DFT results

According to PBE+D3(BJ), a sheet of Cu3Bi2 (P-3m1) (2 layers) has a cleavage energy of 0.83 J/m².